Formula & System & Theory & Remark & Energy cost of removing a neutral H2O group with both fragment and surface held rigid [eV] \\
\hline
α-quartz SiO2(0001) with 9.7 geminal silanols per nm², then modified (added HCl: 4.2 per nm²) & recoil ejection of H2O from the surface, kick along the outward normal to the group H2O as a whole, which has 1 O-Si bond to the surface and whose O lies 3.30 Å below the highest atom, 1.44 nm² cell at 0 K & PBEsol on r2SCAN geometries & not checked against measurements & 4.38 \\